Formula  Method  Remark  Step-edge exchange rate per path for adatom descent at 25 °C [s⁻¹]  Step-edge exchange rate per path for adatom descent at 100 °C [s⁻¹]  Step-edge exchange rate per path for adatom descent at 250 °C [s⁻¹]
single Cu adatom at a triangular-microfacet step edge (B step) on the (111) face of Ag  transition-state theory on PBEsol with r²SCAN+rVV10's prefactor  the same calculation in r2SCAN+rVV10 missed its lab check on barriers; the prefactor is assumed, and may be tenfold off  3.5e+09  1.2e+10  5.4e+10